First-principles data

FeCoNi$_6$ (P4/mmm, No. 123)
functional: r2SCAN meta-GGA
real part of the dielectric function at 633 nm: -13
ε$_2$ at 633 nm: 28